trigonal HgZnTe₂ (P3m1), +1.5% (0001) biaxial strain by PET-OMAD-S (machine-learned potential) => ΔE vs. the undeformed cell 3.402 meV/atom, average of the two in-plane principal stresses (tension taken as positive) 1.154 GPa
orthorhombic BeS₂ (Cccm), +4.5% (001) biaxial strain by PET-OMat-S (machine-learned potential) => ΔE vs. the undeformed cell 27.61 meV/atom, average of the two in-plane principal stresses (tension taken as positive) 4.250 GPa